Computed values

With HSE, we obtain for interstitial H near the interface of Al2SiO5 on GaN(0001) (3.9 Å into the GaN from interface 1, the Ga face, (0001), of GaN against Al2SiO5, bonded to 1 N at charge +1, bonded to 3 Ga at charge -1, Fermi level at the VBM of GaN, against H2 molecules) (remark: one site in one model; its depth differs with its charge; not checked against measurements) a defect formation energy in charge state -1 of 4.92 eV.

Calculations on an interstitial C atom close to the interface between SiO2 and 4H-SiC(1-100) (0.9 Å into the 4H-SiC from interface 1, bonded to 3 C at charge +2, bonded to 3 C + 1 Si at charge -2, Fermi level at the VBM of 4H-SiC, against graphite) with HSE (remark: one site in one model; includes a wider rearrangement of the stack; not checked against measurements) yield a defect formation energy in charge state +2 of 1.28 eV.

Calculations on Pt(CH2)(CH3)(cod) adsorbed on Pt(111) (cod: 1,5-cyclooctadiene) with optB88-vdW//rev-vdW-DF2 (remark: the same calculation in rev-vdW-DF2 missed its lab check; an adsorbate's ring lies on the surface, and has nearly left its metal) yield a formation energy relative to Pt(s), CH4(g) and H2(g) of 8.04 eV.

With optB88-vdW//rev-vdW-DF2, we obtain for NiCl adsorbed on Si-terminated NiSi2(111) precovered with 8.7 Cl per nm² (1.15 nm² cell) (remark: the same calculation in rev-vdW-DF2 missed its lab check on clean surfaces; the surface itself rearranges; the layer rearranges into a higher form than its reference, and a lower one may exist) a formation energy relative to Ni(s), HCl(g) and H2(g) of 0.06 eV and a change in adsorption energy relative to the clean surface (positive = weaker binding) of 1.42 eV.

With HISS, we obtain for interstitial F in amorphous Ga-Zn oxide (Ga:Zn = 1:2) (at a site where it rests at charge -1 as a fluoride ion, with F bonded to Zn at 2.05 Å, Zn at 2.05 Å, Zn at 2.09 Å, Zn at 2.44 Å, Fermi level at the conduction band minimum, against ½F2) (remark: a learned potential made the glass; not checked against measurements; one site in one model) a formation energy in charge state -1 of -4.25 eV.

With r²SCAN, we obtain for V_O near the m-ZrO2(001)/a-SiO2 interface (3.5 Å into the amorphous SiO2 from interface 2, at a site bonded to 2 Si, Fermi level at the VBM of monoclinic ZrO2, against O2 molecules) (remark: one site in one model; not checked against measurements) a defect formation energy in charge state +1 of 4.61 eV and a defect formation energy in charge state 0 of 5.16 eV.

With r²SCAN, we obtain for a vacant Si site near the interface between a SiO2 overlayer and Si0.75Ge0.25(110) constrained to the in-plane lattice of Si (2.6 Å into Si0.75Ge0.25 from interface 2, site bonded to 2 Ge + 2 Si, EF at the Si0.75Ge0.25 VBM, against Si) (remark: one site in one model; includes a wider rearrangement of the stack; not checked against measurements) a defect formation energy in charge state 0 of 3.36 eV.

With rev-vdW-DF2, we obtain for HCO adsorbed on Rh(211) precovered with 9.4 CO per nm² (1.07 nm² cell) (remark: this method missed its lab check on clean surfaces) a formation energy E_f with respect to gaseous CH4, H2O and H2 of 1.67 eV and a change in adsorption energy relative to the clean surface (positive = weaker binding) of 0.67 eV.

Calculations on CH3CH2CH2C on a tetragonal MoSi2(110) surface terminated by both Mo and Si atoms with optB88-vdW//rev-vdW-DF2 (remark: the same calculation in rev-vdW-DF2 missed its lab check) yield an E_form using CH4 gas and H2 gas as references of 1.89 eV.

With r²SCAN, we obtain for W substituting for Si near the interface of SiO2 on Si3N4 (1.2 Å into the amorphous SiO2 from interface 2, at a site bonded to 1 N + 3 O, Fermi level at the VBM of amorphous Si3N4, against bcc W and Si) (remark: one site in one model; not checked against measurements) a defect formation energy in charge state +2 of 4.15 eV, a defect formation energy in charge state +1 of 3.10 eV and a defect formation energy in charge state 0 of 4.35 eV.

With HSE, we obtain for an In vacancy near the HfO2/InAs(001) interface with In termination (0.2 Å into the InAs from interface 2, the lower cation-terminated (001) face of InAs against HfO2, at a site bonded to 2 As + 3 O, Fermi level at the VBM of InAs, against tetragonal In) (remark: one site in one model; includes a wider rearrangement of the stack; the defect moves or rebonds away from this site; a hybrid's energy for a metal is a doubtful reference; not checked against measurements) a defect formation energy in charge state -1 of 2.60 eV and a defect formation energy in charge state -2 of 3.28 eV.

With r2SCAN+rVV10//rev-vdW-DF2, we obtain for CH adsorbed on Ni-terminated δ-Ni2Si(100) (axes b < a < c) precovered with 15.3 Si per nm² (simulation cell of 1.05 nm² in the surface plane) (remark: the same calculation in rev-vdW-DF2 missed its lab check on clean surfaces) an E_form using CH4 gas and H2 gas as references of 0.63 eV and a change in adsorption energy relative to the clean surface (positive = weaker binding) of -0.98 eV.

Calculations on IrCp adsorbed on Ir(111) precovered with 3.9 N per nm² (simulation cell of 1.03 nm² in the surface plane) with rev-vdW-DF2 (remark: this method missed its lab check on clean surfaces) yield a formation energy relative to Ir(s), CH4(g) and H2(g) of 5.04 eV and a change in adsorption energy relative to the clean surface (positive = weaker binding) of 0.12 eV.

Calculations on O_i near the o-Hf0.5Zr0.5O2(100)/a-Al2O3 interface (0.6 Å into the orthorhombic Hf0.5Zr0.5O2 from interface 1, bonded to 1 Hf + 1 O + 1 Zr at charge 0, bonded to 2 Al + 1 Hf + 1 Zr at charge -2, Fermi level at the VBM of orthorhombic Hf0.5Zr0.5O2, against O2 molecules) with HSE (remark: one site in one model; the defect moves or rebonds away from this site; not checked against measurements) yield a defect formation energy in charge state -1 of 4.16 eV.

With optB88-vdW//rev-vdW-DF2, we obtain for atomic hydrogen adsorbed on the Si-terminated (110) surface of Mo3Si with 3.7 preadsorbed N(CH3)2 per nm² (simulation cell of 1.35 nm² in the surface plane) (remark: the same calculation in rev-vdW-DF2 missed its lab check on clean surfaces; the search may have missed a lower arrangement of the layer) a formation energy w.r.t. H2 gas of -0.05 eV and a change in adsorption energy relative to the clean surface (positive = weaker binding) of -0.03 eV.

Calculations on interstitial F in amorphous Ga-Zn-O with an Ga/Zn atomic ratio of 2/1 (site where it relaxes to a fluoride ion in charge state -1, F coordinated to two Zn atoms at 1.87 and 2.02 Å, EF at the CBM, relative to ½F2) with HSE (remark: a learned potential made the glass; not checked against measurements; one site in one model; includes a lasting rearrangement of the glass) yield a formation energy in charge state -1 of -4.45 eV.

Calculations on Al(hfac) adsorbed on Al-terminated θ-CuAl2(001) precovered with 8.2 F per nm² (1.83 nm² cell, hfac: hexafluoroacetylacetonate) with optB88-vdW//rev-vdW-DF2 (remark: the same calculation in rev-vdW-DF2 missed its lab check on clean surfaces; the surface itself rearranges; may include a further rebuilding of the surface) yield a formation energy relative to Al(s), H2O(g), CH4(g), HF(g) and H2(g) of 6.69 eV and a change in adsorption energy relative to the clean surface (positive = weaker binding) of 0.27 eV.

Calculations on Cl_i defect in amorphous In-Ga-Zn oxide, cation ratio In:Ga:Zn = 1:4:1 (relative to ½Cl2 with EF at the conduction band minimum, for a site whose q = -1 configuration is chloride, Cl bridging two Zn atoms at 2.24 and 2.50 Å) with HISS (remark: a learned potential made the glass; not checked against measurements; one site in one model) yield a formation energy in charge state -1 of -2.44 eV.

Calculations on H interstitial near the Si(001) interface with HfO2 (0.7 Å into the amorphous HfO2 from interface 1, the upper (001) face of Si against HfO2, bonded to 1 O at charge +1, bonded to 1 Hf + 1 Si at charge -1, Fermi level at the VBM of Si, against H2 molecules) with r²SCAN (remark: one site in one model; not checked against measurements) yield a defect formation energy in charge state -1 of 1.42 eV.

With HSE, we obtain for a missing silicon atom near the interface of pseudomorphic Si0.5Ge0.5 on Si(001) (7.5 Å into the Si from interface 1, at a site bonded to 4 Si, Fermi level at the VBM of Si0.5Ge0.5, against Si) (remark: one site in one model; not checked against measurements) a defect formation energy in charge state +2 of 4.96 eV, a defect formation energy in charge state +1 of 4.54 eV, a defect formation energy in charge state 0 of 4.19 eV, a defect formation energy in charge state -1 of 4.41 eV and a defect formation energy in charge state -2 of 4.78 eV.

With RPBE//rev-vdW-DF2, we obtain for Ni(CH2CHCH2)Cp adsorbed on Al/Ni-terminated NiAl(110) precovered with 10.7 H per nm² (0.94 nm² cell) (remark: the same calculation in rev-vdW-DF2 missed its lab check on clean surfaces) a formation energy referenced to the Ni(allyl)Cp molecule in the gas phase of 0.23 eV and a change in adsorption energy relative to the clean surface (positive = weaker binding) of 0.06 eV.

Calculations on atomic H adsorbed on Si-terminated NbSi2(10-12) precovered with 3.9 Cl per nm² (1.53 nm² cell) with rev-vdW-DF2 (remark: this method missed its lab check on clean surfaces) yield a formation energy w.r.t. H2 gas of -0.21 eV and a change in adsorption energy relative to the clean surface (positive = weaker binding) of 0.24 eV.

Calculations on Hf(MeCp)N adsorbed on Hf/N-terminated HfN(100) with rev-vdW-DF2 (remark: this method missed its lab check) yield an E_f (vs. Hf(s), CH4(g), NH3(g), H2(g)) of 4.39 eV.

Calculations on O-site vacancy in 9:1 In:Sn amorphous oxide (cation atomic ratio) (averaged over 5 sites whose O site has 3 In and 1 Sn neighbours, Fermi energy at the CBM, μ taken from ½O2) with HSE (remark: a learned potential made the glass; not checked against measurements) yield a formation energy in charge state +2 of 2.10 eV.